Computed values

ωB97X-D3(BJ) predicts that the saddle point for the gas-phase TiI4 + N2H4 → Ti(NH2NH)I3 + HI protonolysis reaction (step 2 of 2 on the singlet surface) has an abs(ν<sub>imag</sub>) of 657 cm^-1 and a total Hirshfeld charge of the reactant 1 fragment of -0.27 e.
r2SCAN with a full core hole predicts that an O atom (neighbours Zn at 1.96 Å (which has 3 O), Zn at 1.97 Å (4 O), In at 2.11 Å (5 O), In at 2.16 Å (5 O); 2.71 Å from the defect) at an O vacancy (charge 0; the missing O was bonded to 2 In and 2 Zn; nearest metals Zn at 1.7 Å, In at 1.8 Å, In at 2.0 Å, Zn at 2.4 Å and Zn at 3.1 Å) in amorphous In-Ga-Zn-O (In:Ga:Zn = 5:1:6) (1 eV smearing, energy calibration from the experimental ZnO peak position) (remark: not checked against measurements; a learned potential made the glass) has a peak absorption cross section at the oxygen K edge (1st peak out of 4) of 1.08 Mb, a maximum cross-section σ<sub>max</sub> of O K-edge absorption peak 2 of 4 of 0.96 Mb, an O K-edge XANES peak cross-section (peak 3 of 4) of 0.49 Mb and an O K-edge absorption cross section at the 4th of 4 peaks of 0.38 Mb.
transition-state theory on PBE0-D3(BJ) predicts that the gas-phase reaction GeCl4 + H2O → GeCl3(OH) + HCl (remark: not checked against measurements; the barrier from the reactants' complex may be much higher) has a log10(k′/s⁻¹), with k′ the pseudo-first-order rate constant at 100 Pa co-reactant and 200 °C of -6.5, a log10(k′/s⁻¹), with k′ the pseudo-first-order rate constant at 100 Pa co-reactant and 300 °C of -4.8 and a log10(k′/s⁻¹), with k′ the pseudo-first-order rate constant at 100 Pa co-reactant and 400 °C of -3.6.
HSE06-D3(BJ)//r2SCAN+rVV10 predicts that the etch step CHF3(g) → CF2 (near the surface, with no covalent bond to it) + F (on 1 Al) + H (on 1 O) (CHF3 breaking its C-F bond) on clean α-Al<sub>2</sub>O<sub>3</sub>(0001) (surface area of 1.37 nm² per cell) (remark: not checked against measurements) has an intrinsic activation energy (relative to the adsorbed reactant) of 0.69 eV, a transition-state energy vs. reactants at infinite separation of -0.05 eV and an energy barrier for the back reaction of 0.08 eV.